Calculated properties

Ga_Zn in intermetallic MgSc2Zn (space group Fm-3m) (1 in every 8 substituted) was studied in r2SCAN, where its density of states N(E) averaged over approximately EF ± 0.4 eV equals 0.810 states/eV per atom.
intermetallic MgTiGa2 (space group P4/mmm) was studied in r²SCAN+D3(BJ)-ATM, where its density of states N(E) averaged over approximately EF ± 0.4 eV equals 0.386 states/eV per atom.
C_O (3-fold site) in CaPt2AuO6 (calcium platinum gold oxide) (space group C2/m) (1 in every 18 substituted) was studied in r2SCAN, where its density of states N(E) averaged over approximately EF ± 0.4 eV equals 0.275 states/eV per atom.
Pt4S3Te5 (space group P3m1) was studied in r²SCAN+D3(BJ), where its density of states N(E) averaged over approximately EF ± 0.4 eV equals 0.330 states/eV per atom.
Within PBEsol, Ti_Hf in intermetallic LaHf2Pd9 (space group P4/mmm) (1 in every 4 substituted) is found to have a density of states N(E) averaged over approximately EF ± 0.4 eV of 0.162 states/eV per atom.
Within r2SCAN, a neutral Sn-on-Co antisite in TiFeCoSn (space group F-43m) (32-atom cell) is found to have a density of states N(E) averaged over approximately EF ± 0.4 eV of 0.545 states/eV per atom, a spin polarization ratio near the Fermi energy of 8.56 %, a total magnetization of the cell of 13.15 μ_B and a largest local spin magnetic moment μ_spin of 1.499 μ_B.
Within AM05, intermetallic Nb3Au2 (space group I4/mmm) is found to have a density of states N(E) averaged over approximately EF ± 0.4 eV of 0.648 states/eV per atom.
Within HSE06, Pd_Pt in intermetallic Ir2Rh9Pt (space group P4/mmm) (1 in every 4 substituted) is found to have a density of states N(E) averaged over approximately EF ± 0.4 eV of 0.910 states/eV per atom.
Within r2SCAN, neutral Vac_P in SrCoZnP (strontium cobalt zinc phosphide) (space group P4/nmm) (supercell size: 32 atoms) is found to have a density of states N(E) averaged over approximately EF ± 0.4 eV of 0.574 states/eV per atom, a largest local spin magnetic moment μ_spin of 0.000 μ_B and a spin polarization ratio near the Fermi energy of 3.99 %.
Within HSE06+D3(BJ), Nb_Hf (next to 3 S and 3 Se) in Hf4S4SeTe3 (space group P3m1) (1 in every 12 substituted) is found to have a density of states N(E) averaged over approximately EF ± 0.4 eV of 0.274 states/eV per atom.
Within r²SCAN+SOC, In substituting for Si (4-fold site) in Ca2Rh4AlSi3 (space group C222) (1 in 9) is found to have a density of states N(E) averaged over approximately EF ± 0.4 eV of 0.405 states/eV per atom.
intermetallic LaNi2Ag3 (space group P6/mmm) was studied in vdW-DF2, where its density of states N(E) averaged over approximately EF ± 0.4 eV equals 0.499 states/eV per atom.
Within vdW-DF2, SrCu2O3 (strontium copper oxide) (space group Pmmn) is found to have a density of states N(E) averaged over approximately EF ± 0.4 eV of 0.304 states/eV per atom.
Within r2SCAN, neutral Vac_Ni in intermetallic Hf3Fe2Ni (space group P4/mmm) (supercell size: 24 atoms) is found to have a density of states N(E) averaged over approximately EF ± 0.4 eV of 0.634 states/eV per atom.
Within PBEsol, a two-dimensional crystal of Hf3ZrTiSe9Cl (mid pair) is found to have a density of states N(E) averaged over approximately EF ± 0.4 eV of 0.349 states/eV per atom and an energy of the pair relative to the two isolated defects of 0.275 eV.
Within HSE12s, neutral Vac_Y in YPt6B2 (yttrium platinum boride) (space group P6/mmm) (supercell size: 54 atoms) is found to have a density of states N(E) averaged over approximately EF ± 0.4 eV of 0.245 states/eV per atom.